Calculations on an O atom (bonded to 1 In, 1 Ga and 2 Zn; 3.93 Å from the defect) at interstitial H (charge +1; as a hydroxyl; nearest metals In at 2.5 Å, In at 2.6 Å, Ga at 2.9 Å, In at 3.2 Å and In at 3.5 Å) in amorphous InGaZnO4 of low density (5.53 g/cm³) with HSE06 on r2SCAN geometries (remark: such values missed their lab check; a learned potential made the glass) yield an oxygen-17 quadrupolar coupling C_Q of 2.69 MHz.
Calculations on a Hf atom (in Cl3Hf; bonded to 3 Cl, and to 3 O of the surface) of reacted HfCl4 (split into Cl3Hf (on Ga and O) and Cl (on Ga)) on clean β-Ga2O3(010) slab (surface coverage 0.73 nm⁻²) with PBEsol ΔSCF on r2SCAN+rVV10 geometries (remark: its lab check passed, but had no case like this; the surface is metastable, as it has a lower form; its calibration, in a metal, may not carry over; other products may be lower; less sure for a transition metal in a compound) yield a binding energy Eb of the hafnium 4f7/2 level with respect to the vacuum level of the surface without adsorbates (calibrated to one measured line) of 21.88 eV.
Calculations on randomly distributed substitutional Ti on Al sites in cubic NiAl (No. 221) (24% of Al sites, equivalent to 11.8 per 100 total lattice sites, no thermal vibrations, isotropic average) with LDA + Kubo-Greenwood on PBEsol geometries yield a ρ_res of 75.8 μΩ·cm and a ρ_res/c (c = defect concentration) of 6.4 μΩ cm per % of sites.
Calculations on an O atom (bonded to 3 In; 3.44 Å from the defect) at an O vacancy (charge 0; the missing O was bonded to 3 In; nearest metals In at 2.3 Å, In at 2.3 Å, In at 2.4 Å, In at 2.8 Å and In at 3.2 Å) in amorphous In-Zn mixed oxide with a molar In-to-Zn ratio of 5:1 with r²SCAN (remark: such values missed their lab check; a learned potential made the glass) yield an oxygen-17 quadrupolar coupling C_Q of 4.79 MHz and a quadrupolar asymmetry parameter ηQ of 0.48.